Simulation summary

We ran PBE on rhombohedral InBPSb (R3m, #160) (remark: doubtful) and found that its me* is 0.34 m_0.
We ran LDA on orthorhombic Ba4PbZr5O15 (Cmmm, #65) and found that its me* is 0.52 m_0.
We ran rev-vdW-DF2 on Sn3ZnO4 (Cm) (remark: doubtful) and found that its me* is 0.46 m_0.
When orthorhombic Ba2SrTi3O9 (Cmmm, #65) is calculated with PBEsol, the me* is 0.56 m_0.
We ran LDA on lonsdaleite (C) (biaxially strained by -2% in the (0001) plane) and found that its me* is 0.37 m_0. Measurements on unstrained C (diamond, Fd-3m) find an electron mass of 0.386 m_e (single crystal, conductivity, time-resolved cyclotron resonance).
When monoclinic Ga4As3P (Cm, #8) (biaxially strained by -1% in the (001) plane) is calculated with PBEsol, the me* is 0.12 m_0. In the lab, GaP0.25As0.75 (alloy, F-43m) shows an electron mass of 0.15 m_e (5.7e+18 carriers per cm³, 300 K, n-type, reflectivity and Faraday rotation).
We ran r2SCAN on tetragonal Zn5S4Se (I-4m2, #119) (+2.4% (001) biaxial strain, out-of-plane dimension fixed) and found that its me* is 0.17 m_0.
When rhombohedral LuSc3O6 (R3, #146) is calculated with PBE, the me* is 1.96 m_0.